formula  space group  system  functional  distance from the La atom to its nearest neighbour, Se (charge +1) [Å]  displacement of the La atom from the lattice site (charge +1) [Å]
ordered Mg0.125Zn0.875Se  F-43m, No. 216  La incorporated on the Zn sublattice, atomically ordered alloy, substitution at the 4b Wyckoff site, 4 neighbouring Se atoms, average site–Se distance 2.47 Å  HSE06  2.80  0.62